Simulation summary

Pb(001) bonded to sinoite-type Si₂N₂O(110) by r²SCAN+rVV10 → vertical distance across the interface 2.13 Å
Au(111) bonded to fluorite-type CaF₂(110) by r²SCAN+rVV10 → vertical distance across the interface 2.86 Å
Ni(111) on Ta2O5(100) (B-type pentoxide structure) by r²SCAN+rVV10 → vertical distance across the interface 1.67 Å
Ce(001) bonded to rock salt-type VN(001) by r²SCAN+rVV10 → vertical distance across the interface 2.28 Å
Ir(001) on Si2N2O(110) (sinoite structure) by r²SCAN+rVV10 → vertical distance across the interface 1.72 Å
Ag(111) on SrHfO3(001) (orthorhombic perovskite structure) by r²SCAN+rVV10 → vertical distance across the interface 2.15 Å
Pb(111) bonded to fluorite-type CeO₂(111) by r²SCAN+rVV10 → vertical distance across the interface 2.43 Å
NiAl(110) bonded to rutile-type MgF₂(100) by r²SCAN+rVV10 → vertical distance across the interface 2.19 Å